DFT results

bare (0001)-oriented ruthenium surface, surface Ru atom (bonded to 9 Ru, and to 2 C of the adsorbate; 0.1 Å above the adsorbate-free surface's top heavy atom; one of 2 alike) beside intact adsorbed C2H2, coverage 0.99 per nm²
functional: r2SCAN ΔSCF on r2SCAN+rVV10 geometries
BE(Ru 3d5/2) relative to the Fermi edge with single-line experimental calibration: 279.85 eV
Ru 3d5/2 core-level shift with respect to the substrate line: -0.14 eV
initial-state contribution to the Ru 3d5/2 core-level shift relative to the substrate peak: -0.11 eV
relaxation contribution to the Ru 3d5/2 chemical shift with respect to the substrate peak: -0.03 eV